DFT results

## FeRh2S4 [Fd-3m]
r2SCAN+rVV10 results
density: 5.42 g/cm³
energy above competing phases: 9 meV/atom
cohesive energy: 4.73 eV/atom

## TlIn7P8S32 [P2]
HSE06+D3 results
net moment: 0.00 μB/atom

## Ba9Zn8C48 [P-6m2]
r2SCAN+rVV10 results
density: 3.95 g/cm³
energy above competing phases: 66 meV/atom
cohesive energy: 6.31 eV/atom
states at Fermi level: 0.31 per eV per atom

## AlCrO3 [R32]
HSE06 (on a learned potential's structures, which DFT didn't relax again where its forces were small, with any size correction from that potential's own relaxations, and in HSE06's lattice) results
remark: here with no correction for the supercell's size
migration barrier for O by vacancies along the easiest path, by HSE06: 1.76 eV